DFT results

crystal, symmetry, method, result
orthorhombic Al8SiO14, #26, DFT-r2SCAN, magnetic moment 0.00 μ_B/atom
HfRuGa, P-62m, DFT-PBEsol, volume per atom 15.8 Å³ per atom
hexagonal Zr2CSb (10-10), #194, DFT-r2SCAN, surface energy γ 1.47 J/m²
Ho4BS3, Cmmm, linear response in r2SCAN, electron-phonon coupling constant λ 0.26